[HSE06+D3(BJ)] Ti3TaS2Te5Se (Pm) (remark: doubtful: it includes the strain energy of another functional's geometry): E_f = -0.92 eV atom⁻¹
[DFT-HSE06] MgScMoO₄ (Imma, No. 74): E_f = -2.56 eV atom⁻¹
[optPBE-vdW] Co2Ni2Cu (P-3m1) (remark: doubtful: it includes the strain energy of another functional's geometry): E_f = 0.02 eV atom⁻¹
[DFT-PBEsol] PrAgSb₂ (P4/nmm, No. 129): E_f = -0.69 eV atom⁻¹
[DFT-PBEsol] Heusler TiPd2Al (Fm-3m): E_f = -0.77 eV atom⁻¹
[DFT-PBEsol] FrAsSe₃ (P2₁, No. 4): E_f = -0.46 eV atom⁻¹
[DFT-PBEsol] ilmenite-type ZnGeO3 (R-3): E_f = -1.68 eV atom⁻¹
[DFT-PBEsol] CsNaSb (I4/mmm, No. 139): E_f = -0.39 eV atom⁻¹